First-principles data

We ran PBEsol on rutile MoO2 (P42/mnm) (+3.6% shear strain between [110] and [001]) and found that its lowest optical phonon at the zone centre (negative if imaginary) is 145.0 cm⁻¹.
We ran r2SCAN+D3(BJ) on orthorhombic InAl2Sb3 (No. 44) and found that its formation energy is -0.2 eV/atom.